HISS gives a near-interfacial O_i defect in a heterostructure of a-Al2O3 on bixbyite In2O3(001) (inside the amorphous Al2O3 film, 5.0 Å off interface 1, 0 state bonded to 2 aluminum and 1 oxygen, -2 state bonded to 3 aluminum) (remark: one site in one model; its depth differs with its charge; the same calculation in HSE06 missed its lab check) an E_V-referenced ε(0/-2) of bixbyite In2O3 of 2.60 eV.